| Formula | Space group | System | Method | M_tot per cell [μ_B] | Largest atomic spin magnetic moment [μ_B] |
|---|---|---|---|---|---|
| Hf3CrAl2C2 | P3m1 | neutral N interstitial, 32-atom cell | HSE06 | 8.142 | 2.388 |